Calculated properties

At the r2SCAN level, monoclinic Hf1 O7 Si2 Sn1 in C2, No. 5 shows an electron effective mass of 1.13 m0.